Computed values

| Compound | Symmetry | Case | Theory | Remark | Specific surface energy [J/m^2] |
|---|---|---|---|---|---|
| YPdSn₂ (010) | Cmcm | - | r²SCAN | - | 0.5 |
| MgSb₂O₆ (magnesium antimonate) | P4₂/mnm | (100) face | r²SCAN | - | 1.5 |
| SnNb₂(CP₃O₁₂)(PO₄)₃ (112̄3) | R3 | - | r²SCAN | may be polar | 1.0 |
| Ag2HgSnSe4 | I-4 | (101) surface | r²SCAN+rVV10 | - | 0.4 |
| Al2CS | Pna21 | (210) surface | r²SCAN | - | 1.5 |
| ErCo₂Si₂ (104) | I4/mmm | without spin polarization | r²SCAN | - | 2.1 |
| Cu₂In₂Se₃S (201̄) | C2 | - | r²SCAN | - | 0.5 |
| NdPdAs (101̄3) | P6₃/mmc | - | r²SCAN | - | 1.1 |